compound	space group	method	θ_D from elastic constants [K]
NiSiO3	#161	GGA-PBEsol	851.7
CaSrF2	R-3m	GGA-PBEsol	291.9